{"formula": "gaseous TaF(OH)⁺", "case": "triplet, cation of: fluoro(hydroxo)tantalum", "xc": "PBE0-D3(BJ)//ωB97X-D3(BJ)", "remark": "the singlet is spin-contaminated, so the true gap is probably about twice this", "singlet–triplet electronic energy gap (E_S − E_T) [eV]": 0.17}
{"formula": "hafnium monosilicide (HfSi)", "sg": "Pnma, orthorhombic", "case": "Si lattice sites left vacant at random, 6.2 per 100 lattice sites, or 12% of the Si sites, atoms at rest, averaged over directions", "xc": "PBEsol + Kubo-Greenwood", "remark": "not checked against measurements; spin-orbit coupling, which is left out, would probably raise it", "residual electrical resistivity [μΩ·cm]": 147, "residual electrical resistivity normalized by defect concentration [μΩ cm per % of sites]": 24}
{"formula": "amorphous In-Ga oxide (In:Ga = 3:1)", "case": "O atom (bonded to 3 In and 1 Ga at 1.85 to 2.57 Å), defect-free, quenched sample 4", "xc": "r²SCAN", "remark": "such values missed their lab check; a learned potential made the glass", "¹⁷O quadrupole coupling C_Q (eQV_zz/h) [MHz]": 2.47, "η_Q": 0.74}
{"formula": "amorphous form of InGaZnO₄", "case": "Ga atom (with a share of the trapped electrons; neighbours O at 1.85, 1.93 and 1.97 Å; nearest metal Zn at 2.42 Å; 1.53 Å from the defect) at an O vacancy (charge 0; the missing O was bonded to 1 Ga and 3 Zn; nearest metals Ga at 1.5 Å, Zn at 1.5 Å, Zn at 2.6 Å, Zn at 2.7 Å and Ga at 3.6 Å)", "xc": "r²SCAN", "remark": "a learned potential made the glass", "Δn_s in the atomic sphere relative to the same atom without the defect": 0.11}